A surface Mo atom (bonded to 10 Mo, and to 2 C of the adsorbate; 0.1 Å above the adsorbate-free surface's top heavy atom; one of 2 alike) beside intact adsorbed Pt(MeCp)Me3 on clean Mo(110) (surface coverage 0.89 nm⁻²) was studied in r2SCAN+rVV10 (remark: partly dissociated, with a bond stretched by over 18%), where its shortest bond length Mo-Mo equals 2.62 Å, its longest bond length Mo-Mo equals 3.19 Å, its shortest bond length Mo-C (to the adsorbate) equals 2.36 Å and its longest bond length Mo-C (to the adsorbate) equals 2.66 Å.